Simulation summary

r²SCAN+rVV10//rev-vdW-DF2 predicts that the loss of one H atom from adsorbed Ru(C₂H₅) to the Ru(101̄5) surface, leaving Ru(C₂H₄)* and H* (remark: this method puts whole depositions too far uphill) has a reaction energy with each species adsorbed separately of -0.44 eV.